DFT results

Task: estimate the r2SCAN result for the C(i)–Al(Si) complex in 4H-SiC [P6_3mc] (4H polytype, charge +3, on the Si site with 4 C at 1.88 to 1.89 Å, atom: C with 2 C at 1.32 to 1.35 Å and 1 Al at 2.03 Å, part of the defect).
Answer: QTAIM atomic charge of C in the ground state -0.97 e

Q: What does r²SCAN on r²SCAN+rVV10 geometries give for a C atom (in CO; bonded to O, and to 3 Ta of the surface) of the adsorbed product of the step Ru(dmbd)(CO)3 → Ru(dmbd)(CO)2* + CO* (dmbd = 2,3-dimethylbutadiene) on adsorbate-free Ta(110) (0.81 nm⁻² coverage) (remark: the product may have lower forms)?
A: The Q_Bader of C (ground state) is -0.42 e.

Q: What does r²SCAN on r²SCAN+rVV10 geometries give for a C atom (bonded to H and 2 C; one of 3 alike) of intact adsorbed aniline on bare hexagonal La2O3(0001) (coverage 0.83 per nm²) (remark: a little less sure, as it converged slowly)?
A: The Bader charge on core-ionised C, counting the hole's positive charge is -1.25 e and the number of electrons gained by the adsorbate on core-hole formation from Bader analysis, which overestimates the charge transfer is 0.14.

Q: What does r²SCAN on r²SCAN+rVV10 geometries give for a surface C atom (bonded to 4 H; 0.7 Å above the adsorbate-free surface's top heavy atom) beside reacted atomic H (turned into CH4 (with CH3 from the slab, with no bond to the surface)) on α-cristobalite SiO2(101) surface with 2.4 OSi(CH3)3 and 2.4 OH groups per nm² (0.61 nm⁻² coverage) (remark: one of several forms of this termination; other products may be lower)?
A: The Q_Bader of C (ground state) is -0.02 e and the Bader charge on core-ionised C, counting the hole's positive charge is -1.16 e.

Q: What does r²SCAN on r²SCAN+rVV10 geometries give for a C atom (in CH3; bonded to 3 H, and to Ti of the surface) of the adsorbed product of the step AlMe3 → AlMe2* + Me* on bare TiN (100) substrate (0.86 nm⁻² coverage) (remark: the program warned about the relaxation's electronic state; the product may have lower forms)?
A: The Q_Bader of C (ground state) is -0.35 e, the Bader charge on core-ionised C, counting the hole's positive charge is -1.21 e and the number of electrons gained by the adsorbate on core-hole formation from Bader analysis, which overestimates the charge transfer is 0.55.

Task: estimate the r²SCAN on r²SCAN+rVV10 geometries result for a C atom (bonded to 3 H and S) of intact adsorbed MeSH on bare monoclinic HfO2(-111) (coverage 0.76 per nm²) (remark: at best metastable, as a reacted form is lower).
Answer: Q_Bader of C (ground state) -0.14 e, Bader charge on core-ionised C, counting the hole's positive charge -1.12 e and number of electrons gained by the adsorbate on core-hole formation from Bader analysis, which overestimates the charge transfer 0.17

Q: What does r²SCAN on r²SCAN+rVV10 geometries give for a C atom (bonded to O, and to 2 N of the surface) of intact adsorbed CO on bare (10-10)-oriented β-Si3N4 surface (0.76 nm⁻² coverage) (remark: a bond of the surface opens; less sure, as electrons probably drifted into a level that the hole pulls down)?
A: The Bader charge on core-ionised C, counting the hole's positive charge is 0.54 e and the number of electrons gained by the adsorbate on core-hole formation from Bader analysis, which overestimates the charge transfer is 1.51.

Q: What does r²SCAN on r²SCAN+rVV10 geometries give for a C atom (in C5MoO5; bonded to O and Mo, and to Cu of the surface; one of 4 alike) of reacted Mo(CO)6 (split into C5MoO5 (on Cu) and CO (on Cu)) on adsorbate-free Cu(100) (0.99 nm⁻² coverage) (remark: other products may be lower)?
A: The Q_Bader of C (ground state) is 0.79 e, the Bader charge on core-ionised C, counting the hole's positive charge is 0.14 e and the number of electrons gained by the adsorbate on core-hole formation from Bader analysis, which overestimates the charge transfer is 0.93.

Q: What does r²SCAN on r²SCAN+rVV10 geometries give for a C atom (bonded to 3 H and Si; one of 3 alike) of intact adsorbed SiMe3(NMe2) on fluorinated hexagonal (wurtzite) ZnO(10-10) with a surface F density of 11.9 nm⁻² (0.75 nm⁻² coverage) (remark: the surface is metastable, as it has a lower form; a bond of the surface opens)?
A: The Q_Bader of C (ground state) is -0.73 e, the Bader charge on core-ionised C, counting the hole's positive charge is -1.42 e, the number of electrons gained by the adsorbate on core-hole formation from Bader analysis, which overestimates the charge transfer is 0.06 and the CLS_max − CLS_min for C 1s over like atoms (initial state) is 0.33 eV.

Q: What does r²SCAN on r²SCAN+rVV10 geometries give for a C atom (bonded to O, and to Zr of the surface) of intact adsorbed CO on bare monoclinic ZrO2(-111) (coverage 0.75 per nm²)?
A: The Q_Bader of C (ground state) is 1.11 e.